crystal; space group; system; theory; result
MoWGe4; C2/m, monoclinic; -; PET-OMat-S (machine-learned potential); lowest optical phonon at the zone centre (negative if imaginary) 118.2 cm⁻¹
SnAlAgTe4; I-4, tetragonal; -; DFT (LDA); volume 31.6 Å³ per atom
GaScIn2N4; R3m, rhombohedral; -; PET-OMAD-S+D3(BJ) (machine-learned potential); "mean lattice thermal conductivity at 300 K 5.916 W/(m K); lattice thermal conductivity across the c axis at 300 K 6.246 W/(m K); mean lattice thermal conductivity at 300 K with a single isotope of each element 5.926 W/(m K)"
AlCo3Mn2; Cmmm, orthorhombic; +0.75% biaxial strain in the (100) plane; DFT-r2SCAN; "lattice constant a 3.977 Å; lattice constant b 12.08 Å; lattice constant c 2.877 Å; density 7.536 g/cm³; mean distance to the nearest neighbour 2.454 Å; shortest distance from Al to its first shell of neighbours 2.454 Å"